{"formula": "MgAl2O4 spinel", "sg": "Fd-3m", "xc": "a learned potential, quasi-harmonic to first order, on a structure that the potential relaxed and DFT didn't", "MLIP-predicted c-axis CTE at 300 K [×10⁻⁶ K⁻¹]": 5.3, "observed": "linear thermal expansion coefficient 7.6 10⁻⁶/K (cubic, 298 K)"}
{"formula": "Li₂AgF₆(101) surface", "sg": "P4₂/mnm", "xc": "r²SCAN", "surface energy per unit area [J m-2]": 0.30}